First-principles data

When AgCaYF6 (P3) is calculated with r²SCAN, the elastic stiffness constant C33 is 167.4 GPa, the elastic stiffness constant C44 is 43.07 GPa, the Hill-averaged Poisson ratio is 0.317, the aggregate compressional wave velocity V_P is 5.391 km/s, the speed of sound (shear waves, polycrystal) is 2.790 km/s and the Debye temperature from elastic constants is 399.7 K.
When CaPdIn5 (P4/mmm) is calculated with PBEsol, the elastic stiffness constant C33 is 96.22 GPa, the elastic stiffness constant C44 is 24.87 GPa, the Hill-averaged Poisson ratio is 0.298, the aggregate compressional wave velocity V_P is 3.597 km/s, the speed of sound (shear waves, polycrystal) is 1.928 km/s and the Debye temperature from elastic constants is 224.9 K.
When ZnTl2Se4 (I-4) is calculated with PBEsol, the elastic stiffness constant C33 is 43.48 GPa, the elastic stiffness constant C44 is 20.62 GPa, the Hill-averaged Poisson ratio is 0.275, the aggregate compressional wave velocity V_P is 2.752 km/s, the speed of sound (shear waves, polycrystal) is 1.532 km/s and the Debye temperature from elastic constants is 168.9 K.
When Hf2WSn3 (R-3m) is calculated with HSE06, the elastic stiffness constant C33 is 277.9 GPa, the elastic stiffness constant C44 is 45.80 GPa, the Hill-averaged Poisson ratio is 0.418, the aggregate compressional wave velocity V_P is 3.728 km/s, the speed of sound (shear waves, polycrystal) is 1.398 km/s and the Debye temperature from elastic constants is 171.5 K.
When Lu2TiNbGe2 (P-4m2) is calculated with HSE06, the elastic stiffness constant C33 is 208.5 GPa, the elastic stiffness constant C44 is 71.15 GPa, the Hill-averaged Poisson ratio is 0.241, the aggregate compressional wave velocity V_P is 4.735 km/s, the speed of sound (shear waves, polycrystal) is 2.767 km/s and the Debye temperature from elastic constants is 335.7 K.
When LaZnSi (P6_3/mmc) is calculated with r²SCAN, the elastic stiffness constant C33 is 130.0 GPa, the elastic stiffness constant C44 is 60.91 GPa, the Hill-averaged Poisson ratio is 0.195, the aggregate compressional wave velocity V_P is 5.362 km/s, the speed of sound (shear waves, polycrystal) is 3.299 km/s and the Debye temperature from elastic constants is 383.7 K.
When Sr2PdGa3 (P-6m2) is calculated with PBEsol, the elastic stiffness constant C33 is 47.86 GPa, the elastic stiffness constant C44 is 26.13 GPa, the intraband plasma frequency ω_p (isotropic average) is 4.645 eV, the basal-plane Drude plasma energy ħω_p is 4.970 eV, the intraband plasma frequency ω_p (E ∥ c) is 3.914 eV and the ρ_0λ averaged over transport directions is 13.63 10⁻¹⁶ Ω m².
When Cu2TiAs2 (P-3m1) is calculated with PBEsol, the elastic stiffness constant C33 is 180.8 GPa, the elastic stiffness constant C44 is 51.61 GPa, the Hill-averaged Poisson ratio is 0.331, the aggregate compressional wave velocity V_P is 5.198 km/s, the speed of sound (shear waves, polycrystal) is 2.614 km/s and the Debye temperature from elastic constants is 349.6 K.